DFT results

Compound	Space group	Method	Mean density of states in a window of roughly ±0.4 eV centred on E_F [states/eV per atom]
HfMo4Se10	P-3m1	optB88-vdW	0.607